Calculated properties

Q: What does HSE give for the Sc–Ta complex (Sc_Zr–Ta_Zr) in monoclinic ZrO2 (charge -1, spin 1/2, about C1 symmetry, nucleus: Zr with 7 O at 2.05 to 2.28 Å, 3.45 Å from the atom with the most spin) (remark: hardly checked against measurements for such a metal; the isotropic part lacks core polarization)?
A: The axial ⁹¹Zr hyperfine coupling b (A∥ = a + 2b) is 0.57 MHz.

Task: estimate the PBEsol on r²SCAN geometries result for vanadium diffusing by the vacancy mechanism in TaSi2 (P6222) (substitutional on the Ta site, paired with V_Ta) (remark: not checked against measurements; an upper bound; activation energies built on it missed their lab check).
Answer: migration barrier (in all three dimensions) 5.59 eV and top of the highest hop in which the guest moves (above the lowest guest-vacancy pair) 5.33 eV

Task: estimate the binary-encounter-Bethe (BEB) theory on G0W0 levels//ωB97X-D3(BJ) result for gaseous OsOF2 (name: difluorooxoosmium) (remark: not checked against measurements).
Answer: peak total electron-impact ionization cross section 8.98 Å² and electron energy at the peak of the ionization cross section 98 eV

Q: What does LC-ωPBE-D3(BJ)/SMD//B3LYP-D4 with no outer waters and a literature proton hydration energy give for the aqueous equilibrium [Ge(C2H3O2)(C2H4O2)(OH)3] ⇌ [Ge(C2H3O2)2(OH)3]⁻ + H⁺ (ligand, in any protonation state: acetate) (remark: the same calculation in ωB97M-V/SMD missed its lab check; the method's mean absolute error on like measurements is 4.1 log units)?
A: The pKa at 25 °C is 2.9.

Task: estimate the PBEsol on HSE06 geometries result for Ta on Hf's site next to Y on Zr's site in HfZrO4 (Pc) (polar orthorhombic phase, Hf and Zr in alternate (001) planes, charge +1, spin 1/2, about C1 symmetry, nucleus: Ta with 7 O at 1.92 to 2.26 Å, part of the defect, 4.84 Å from the atom with the most spin) (remark: transition-metal guests' couplings missed their lab check; a lower, rearranged state exists; the isotropic part lacks core polarization).
Answer: axial ¹⁸¹Ta hyperfine coupling b (A∥ = a + 2b) 0.23 MHz

Task: estimate the HSE06 (partly with r²SCAN force constants) + T-matrix and Boltzmann transport result for the Fe interstitial (Fe_i) in alpha-Al2O3 (neutral defect with 2 unpaired electrons, concentration 1 × 10²⁰ cm⁻³) (remark: the same calculation in r2SCAN missed its lab check; leaves out scattering by the defect's spin or reorientation).
Answer: mean phonon-defect scattering rate (2 THz) 4.6 ns⁻¹, mean phonon-defect scattering rate (3 THz) 170 ns⁻¹, mean phonon-defect scattering rate (4 THz) 300 ns⁻¹, mean phonon-defect scattering rate (6 THz) 190 ns⁻¹, mean phonon-defect scattering rate (8 THz) 160 ns⁻¹ and mean phonon-defect scattering rate (12 THz) 150 ns⁻¹

Q: What does PBEsol on r²SCAN geometries give for the recoil ejection of Cu from the surface of initially bare Cu(111), then modified (added H: 6.1 per nm²) (kick along the outward normal to the Cu atom, which has 9 Cu-Cu and 2 Cu-H bonds to the surface and lies 0.94 Å below the highest atom, 0.66 nm² cell at 0 K) (remark: the same calculation in r2SCAN missed its lab check on differences between elements' cohesive energies)?
A: The frozen-atom removal energy (to take neutral Cu far away with every atom frozen) is 5.33 eV.

Task: estimate the r²SCAN result for Ge on Si's site next to Hf on Si's site in β-Si3N4 (P63/m) (in its lowest form at each charge) (remark: the pair may not be bound; not checked against measurements).
Answer: relaxation volume (charge 0) 16.2 Å³, slope of the formation energy with tensile biaxial strain in the (001) plane (charge 0) -338 meV/%, slope of the formation energy with tensile strain under uniaxial stress along [100] (charge 0, minimum over orientations) -150 meV/% and slope of the formation energy with tensile strain under uniaxial stress along [100] (charge 0, maximum over orientations) -71 meV/%

Task: estimate the GGA-PBEsol result for boundary diffusion of the substitutional-Cl/Al-site-vacancy pair along the Σ3 (112) symmetric tilt boundary with [1-10] tilt axis in CsCl-type NiAl (remark: not checked against measurements; the defect's lowest form includes an antisite, and might come apart; a path might leave an antisite behind; a lower path may exist).
Answer: migration barrier (along [1-10]) 2.26 eV, migration barrier (along [11-1]) 2.45 eV, migration barrier in the easiest direction minus the bulk's 0.34 eV and migration barrier in the easiest direction minus the bulk's, plus the segregation energy -0.89 eV

Task: estimate the LC-ωPBE-D3(BJ)/SMD//B3LYP-D4 result for the aqueous cleavage of the Zr-O bond of Zr(OH)3-OSi(OH)3 (a cluster model of a silicate of Zr) by HCl (3 further explicit waters, etchant at 1 mol/L, its parts already together, a path on which the metal first binds the new group) (remark: this method missed its lab check; includes the metal's uptake of water; the metal may hold too few waters; forms with a further bridge, which can be much lower, were left out).
Answer: Gibbs energy of the second transition state relative to the separated reactants (2 H transfers, 25 °C) -34.3 kJ/mol

Task: estimate the r²SCAN result for a Ga atom (bonded to 4 O; 2.46 Å from the defect) at interstitial H (charge -1; as H on metal; nearest metals Zn at 1.6 Å, Zn at 2.0 Å, Zn at 2.4 Å, Ga at 2.5 Å and Ga at 2.9 Å) in amorphous oxide of Ga and Zn in the atomic ratio 1:2 (remark: such values missed their lab check; a learned potential made the glass; usually not the lowest form at this charge; includes a lasting rearrangement of the glass).
Answer: quadrupole coupling C_Q of ⁷¹Ga 22.7 MHz and field-gradient asymmetry η 0.64

Q: What does r²SCAN give for a Zn atom (bonded to 4 O; 3.73 Å from the defect) at an O vacancy (charge +2; the missing O was bonded to 1 In and 3 Zn; nearest metals Zn at 2.1 Å, Zn at 2.1 Å, In at 2.5 Å, Zn at 2.8 Å and In at 3.3 Å) in amorphous oxide of In and Zn in the atomic ratio 1:3 (remark: not checked against measurements; a learned potential made the glass; without the cell's charged background, about 0.2 eV higher per unit of positive charge; with the core hole its sign may differ)?
A: The initial-state Zn 1s binding-energy shift (relative to its element's mean in the defect-free film) is 0.34 eV and the initial-state Zn 1s binding-energy shift (relative to the same atom without the defect) is -0.03 eV.

Q: What does DD-PBE0 on HSE06 geometries give for the Ca–In complex (Ca_Ga–In_Ga) in hexagonal GaN (charge +1, spin 1, about Cs symmetry, nucleus: Ga with 4 N at 1.93 to 1.96 Å, 1.96 Å from the atom with the most spin, mean of 2 alike)?
A: The quadrupole coupling eQVzz/h of ⁶⁹Ga is 20.8 MHz and the net spin on the atom (in its Voronoi cell) is -0.007 electrons.

Q: What does DD-r²SCAN give for the P–H complex (P_C–H_i) in 4H-SiC (P63mc) (h configuration on the C sublattice, M(q = +2) = 0 μ_B, M(q = +1) = 1 μ_B, with the q = +2 state metastable) (remark: one charge is never the lowest (negative U); the pair isn't bound at some charges; such values missed their lab check)?
A: The relaxation energy (charge +2, from the geometry of charge +1) is 1.77 eV.

Q: What does PW6B95-D3(BJ)//ωB97X-D3(BJ) give for the reactant complex of the gas-phase ligand exchange WBr5 + Al(C2H5)3 → W(C2H5)Br4 + Al(C2H5)2Br (doublet) (remark: not checked against measurements; strong spin-orbit coupling is left out)?
A: The enthalpy at 298 K relative to the separated reactants is -49.1 kJ/mol.

Q: What does PBEsol + non-self-consistent spin-orbit coupling on rescaled r²SCAN geometries give for a freestanding (11-20) thin film (t = 1.13 nm) of MoP (P-6m2) (7 layers of atoms, upper face decorated with ordered nitrogen adatoms (5.6 nm⁻²), J ∥ [1-100], T = 300 K) (remark: not checked against measurements; functionals differ widely on its moments)?
A: The ballistic conductance per width (Fermi level shifted by -0.2 eV) is 4.15 G₀/nm, the ballistic conductance per width (Fermi level shifted by -0.1 eV) is 4.35 G₀/nm, the ballistic conductance per width (Fermi level shifted by +0.1 eV) is 4.52 G₀/nm and the ballistic conductance per width (Fermi level shifted by +0.2 eV) is 3.80 G₀/nm.

Q: What does HSE06 on r²SCAN+rVV10 geometries give for tetragonal (P42/nmc) HfO2:Be with Be at a cation-site fraction of 3.12% and compensating V_O at an O-site fraction of 1.56% (lattice-matched to the polar phase's (001) plane under 0% biaxial strain, own minimum-energy orientation, cation disorder from a single Hf31BeO63 SQS) (remark: the same calculation in r2SCAN+rVV10 missed its lab check; the tetragonal cell is distorted, and is tetragonal only on average)?
A: The energy relative to the polar Pca21 film is 31.7 meV per formula unit.

Q: What does r²SCAN+rVV10 give for a near-interface O dangling bond bonded to two Al for a-Al2O3 on 1L-WSe2 (1.3 Å into the amorphous Al2O3 from interface 1, total charge 0, reaction: O-H + H′2 → O-H′ + HH′) (remark: one path at one site in one model; not checked against measurements)?
A: The energy of the initial state relative to the neutral passivated site alone and H2 in the gas is 0.39 eV, the energy of the transition state relative to the neutral passivated site alone and H2 in the gas is 1.18 eV and the energy of the final state relative to the neutral passivated site alone and H2 in the gas is 0.39 eV.

Q: What does HISS give for an O vacancy with added H and F near the interface of monoclinic HfO2(001) on amorphous SiO2 (0.7 Å into the monoclinic HfO2 from interface 1) (remark: one site in one model; shallow levels aren't counted)?
A: The stable charge with the Fermi level at the VBM of monoclinic HfO2 is 2 e and the stable charge with the Fermi level at the CBM of monoclinic HfO2 is 0.00 e.

Task: estimate the PBEsol on HSE06 geometries result for the La–Nb complex (La_Hf–Nb_Hf) in monoclinic HfO2 (P21/c) (charge +1, spin 1/2, about C1 symmetry, nucleus: Nb with 7 O at 1.87 to 2.27 Å, part of the defect, 4.62 Å from the atom with the most spin).
Answer: net spin on the atom (in its Voronoi cell) 0.000 electrons

Task: estimate the r²SCAN result for V_O near the SiO2/GaN(1-100) interface (d = 1.5 Å from interface 1 into a-SiO2, local coordination 2 × Si) (remark: one site in one model; one charge is only metastable; the defect moves or rebonds away from this site; a nearby site is lower; a lower state of another sort isn't counted; the same calculation in HSE06 missed its lab check).
Answer: transition level above valence band of GaN (+2/+1) 3.56 eV

Task: estimate the r²SCAN+rVV10 result for polar orthorhombic (Pca21) HfO2 with Mg on 6.25% of the cation sites and compensating vacancies on 3.12% of the O sites ((111) film at -2% biaxial strain, one quasi-random Hf30Mg2O62 cell, single domain, axis 1 the long one and 3 along the polarization as counted from fluorite).
Answer: clamped-ion piezoelectric constant e33 0.53 C/m², internal-strain part of the piezoelectric constant e33 -1.76 C/m² and clamped-ion elastic constant C33 475 GPa

Task: estimate the GGA-PBEsol result for the band of the Si-O stretch of O bonded to Hf and Si (mixed with the Hf-O stretch of O bonded to Hf and Si; one mode per cell) at the reacting site before the step O-HfCl3* + MeNH2 → O-HfCl2(NHMe)* + HCl (earlier: HfCl4 binds at O-H and loses Cl as HCl) on α-cristobalite SiO2(101) surface with 4.9 single silanol groups per nm² (lateral cell size 1.6 nm²).
Answer: mean length of the stretching bonds 1.629 Å

Q: What does r²SCAN give for an N vacancy near the interface of HfO2 on GaN(0001) (1.5 Å into the GaN from interface 1, the Ga face, (0001), of GaN against HfO2, total charge +1, reaction: the N vacancy + H2 → 2 H on its cations) (remark: one path at one site in one model; the start was held apart, and is no minimum; may include a change elsewhere in the stack; the path dips below its end; not checked against measurements)?
A: The reaction energy (final less initial state) is -2.01 eV.

Task: estimate the HSE result for B-site Mg (Mg_B) in c-BN (total magnetic moment 2 μB for q = +1 and 1 μB for q = 0) (remark: the carrier changes its orbital on the way; such barriers missed their lab check, and real ones can be far lower).
Answer: classical capture barrier from the configuration-coordinate curves (hole capture at charge 0) 0.05 eV

Task: estimate the HSE result for the Ge–C complex (Ge_C–C_i) in C (Fd-3m) (charge -1, spin 1/2, about Cs symmetry, nucleus: C with 3 C at 1.33 to 1.44 Å and 1 Ge at 2.08 Å, part of the defect, 1.33 Å from the atom with the most spin).
Answer: isotropic ¹³C hyperfine coupling a -26.6 MHz, axial ¹³C hyperfine coupling b (A∥ = a + 2b) -2.20 MHz, net spin on the atom (in its Voronoi cell) 0.001 electrons, net s spin on the atom (in its PAW sphere) -0.004 electrons and net p spin on the atom (in its PAW sphere) -0.014 electrons

Q: What does HSE give for the Ag interstitial (Ag_i) in rhombohedral LaAlO3 (R-3c) (remark: the guest may have taken a host atom's site)?
A: The distance from the Ag atom to its nearest neighbour, O (charge -1) is 2.26 Å.

Q: What does PW6B95-D3(BJ)//ωB97X-D3(BJ) give for the bimolecular gas-phase insertion step GeH2 + MoOCl4 → MoO(GeH2Cl)Cl3 (remark: the same calculation in ωB97M-V missed its lab check on transition metals' reaction enthalpies)?
A: The reaction enthalpy at 298 K is -214.9 kJ/mol.

Q: What does HSE give for an O vacancy near the interface of SiO2 on Si-strained Si0.75Ge0.25(001) (0.4 Å from interface 1 on the amorphous SiO2 side, site bound to 2 Si, Fermi energy at the Si0.75Ge0.25 valence band edge, chemical potential from molecular O2) (remark: one site in one model; not checked against measurements)?
A: The formation energy (charge +2) is 7.62 eV, the formation energy (charge +1) is 7.59 eV and the formation energy (charge 0) is 4.83 eV.

Q: What does HSE give for interstitial O near the interface of amorphous La2O3 on amorphous SiO2 (4.4 Å into the amorphous La2O3 from interface 1, bonded to 2 La + 1 Si at charge +2, bonded to 2 La + 1 Si at charge -2) (remark: one site in one model; the defect moves or rebonds away from this site)?
A: The net spin moment (charge state -1) is 1 μB, the length of the O atom's shortest bond, to Si (charge state -1) is 1.615 Å, the intrinsic atomic orbital (IAO) charge of the O atom (charge state -1) is -0.85 e and the largest Hirshfeld spin of one atom, on O (charge state -1) is 0.58 μB.

Task: estimate the HSE06 on r²SCAN geometries result for a Ga atom (bonded to 5 O at 1.85 to 2.06 Å) in amorphous oxide of Ga and Zn in the atomic ratio 5:1 (melt-quench model no. 3, without defects) (remark: such values missed their lab check; a learned potential made the glass; the sign means little, as η is near 1).
Answer: quadrupole coupling C_Q of ⁷¹Ga -13.8 MHz

Task: estimate the binary-encounter-Bethe (BEB) theory on G0W0 levels//ωB97X-D3(BJ) result for gaseous GeMeI2 (name: diiodo(methyl)germanium) (remark: not checked against measurements).
Answer: total electron-impact ionization cross section at 70 eV 18.0 Å², total electron-impact ionization cross section at 100 eV 16.4 Å², total electron-impact ionization cross section at 200 eV 11.9 Å², total electron-impact ionization cross section at 500 eV 6.51 Å² and total electron-impact ionization cross section at 1000 eV 3.83 Å²